{"compound": "loss of one CH3CH(CH2)CH3 ligand from adsorbed Al(CH3CH(CH2)CH3)3 to give adsorbed Al(CH3CH(CH2)CH3)2 and adsorbed CH3CH(CH2)CH3 on Al/Ni-terminated NiAl(110) carrying 1.8 PF3 per nm²", "system": "surface cell area 1.64 nm²", "method": "optB88-vdW//rev-vdW-DF2", "remark": "the same calculation in rev-vdW-DF2 missed its lab check on clean surfaces' barriers; the saddle has no imaginary mode on a rigid slab", "energy of the transition state relative to the gas-phase reactant [eV]": -1.42}
{"compound": "Ge (Fd-3m) with V on 3.12% of the Ge sites (1.4×10²¹ cm⁻³)", "system": "periodic array of neutral dopants, at the undoped r2SCAN lattice, no spin-orbit coupling, conduction band edge taken at L", "method": "LAK on r²SCAN geometries", "remark": "not checked against measurements", "magnetic moment per dopant [μB]": 2.22, "magnetic moment on V [μB]": 2.11, "magnetic moment on V's neighbors [μB]": -0.16}
{"compound": "clean monoclinic HfO2(-111) slab", "system": "S atom (in F3S; bonded to 3 F, and to O of the surface) of reacted SF4 (split into F3S (on Hf and O) and F (on Hf)), surface concentration Γ = 0.76 nm⁻²", "method": "r²SCAN ΔSCF on r²SCAN+rVV10 geometries", "remark": "not checked against measurements; other products may be lower; less sure, as electrons probably drifted into a level that the hole pulls down", "core-level S 2p3/2 binding-energy shift (relative to S bonded to 4 F in gaseous SF4) [eV]": -2.81, "final-state (screening) part of the S 2p3/2 shift (relative to S bonded to 4 F in gaseous SF4) [eV]": -2.24}
{"compound": "clean (110)-oriented In0.5Ga0.5As surface", "system": "surface Ga atom (bonded to 3 As, and to As of the adsorbate; 0.6 Å below the adsorbate-free surface's top heavy atom) beside intact adsorbed AsH3, surface concentration Γ = 0.69 nm⁻²", "method": "r²SCAN on r²SCAN+rVV10 geometries", "remark": "the alloy is an ordered stand-in", "Bader charge of Ga (ground state) [e]": 0.68, "Bader charge of Ga (with the core hole, counting its charge) [e]": 0.59}
{"compound": "diffusion of the Ti vacancy along the (113) twin boundary in C54 TiSi2", "system": "with a the shortest axis and c the longest", "method": "RPBE", "remark": "not checked against measurements; may depend on the cell's width", "migration barrier (in the plane, perpendicular to [1-10]) [eV]": 2.54, "migration barrier in the easiest direction minus the bulk's [eV]": -1.03, "migration barrier in the easiest direction minus the bulk's, plus the segregation energy [eV]": -2.48}
{"compound": "alpha-quartz silicon(IV) oxide", "system": "zirconium–arsenic defect pair (Zr_{Si}–As_{Si}), total magnetic moment 0 μB for q = +1 and 1 μB for q = 0", "method": "HISS", "remark": "one charge is never the lowest (negative U); one vibration describes it poorly; such barriers missed their lab check, and real ones can be far lower", "classical capture barrier from the configuration-coordinate curves (hole capture at charge 0) [eV]": 0.59, "Marcus capture barrier (hole capture at charge 0) [eV]": 0.33}
{"compound": "Al(iPr-amd)(C2H5)2 adsorbed on Al/Cu-terminated η2-CuAl(001) (axes b < c < a)", "system": "iPr-amd: N,N'-diisopropylacetamidinate", "method": "r²SCAN+rVV10//rev-vdW-DF2", "remark": "the same calculation in rev-vdW-DF2 missed its lab check on binding energies; some starts fell apart, so it may be short-lived", "harmonic free energy of adsorption at 10 Pa (200 °C) [eV]": 0.49, "harmonic free energy of adsorption at 10 Pa (300 °C) [eV]": 0.88, "harmonic free energy of adsorption at 10 Pa (400 °C) [eV]": 1.25}
{"compound": "ZB gallium monoarsenide", "system": "vacancy–tin defect pair (V_{Ga}–Sn_{Ga}), most stable configuration of each charge state", "method": "HSE06 hybrid DFT", "lowest principal value of the elastic dipole (positive if it expands the crystal) (charge -2, Fermi level at the valence band top) [eV]": -3.3, "middle principal value of the elastic dipole (positive if it expands the crystal) (charge -2, Fermi level at the valence band top) [eV]": -2.6, "highest principal value of the elastic dipole (positive if it expands the crystal) (charge -2, Fermi level at the valence band top) [eV]": -2.1}
{"compound": "rutile germanium(IV) oxide", "system": "silver dopant on a germanium site (Ag_{Ge}), total magnetic moment 2 μB for q = -1 and 1 μB for q = -2", "method": "HSE06 hybrid DFT", "remark": "such energies were too low in their lab check", "vertical photoionization energy (electron release from charge -2) [eV]": 1.65, "vertical emission energy if radiative (hole capture at charge -2) [eV]": 2.12}
{"compound": "zinc-blende gallium monophosphide", "system": "tin dopant on a phosphorus site (Sn_{P}), charge 0, spin 1/2, about C1 symmetry, nucleus: Ga with 3 P at 2.35 to 2.36 Å and 1 Sn at 2.52 Å, 2.52 Å from the atom with the most spin", "method": "PBEsol on HSE06 geometries", "net spin on the atom (in its Voronoi cell) [electrons]": 0.005}
{"compound": "Pt(CH2CHCH)* → Pt* + CH2CHCH* on the Pt(111) surface", "method": "r²SCAN+rVV10//rev-vdW-DF2", "remark": "this method puts whole depositions too far uphill", "reaction energy (each species adsorbed separately) [eV]": 0.20}
{"compound": "non-crystalline In–Ga–Zn oxide with [In]:[Ga]:[Zn] = 2:1:3", "system": "O atom (bonded to 1 In, 1 Ga and 2 Zn; 3.41 Å from the defect) at an O vacancy (charge 0; the missing O was bonded to 2 In and 1 Zn; nearest metals Zn at 1.3 Å, In at 2.1 Å, In at 2.2 Å, Ga at 2.9 Å and Ga at 3.0 Å)", "method": "r2SCAN meta-GGA", "remark": "such values missed their lab check; a learned potential made the glass", "quadrupole coupling C_Q of ¹⁷O [MHz]": -3.01, "field-gradient asymmetry η": 0.84}